{"formula": "Fe2Mn3K2O10", "sg": "C2/m", "xc": "r²SCAN+U", "formation energy [eV per atom]": -1.9}
{"formula": "CsAu2In3", "sg": "P-3m1", "xc": "r²SCAN", "volume [Å³ per atom]": 31}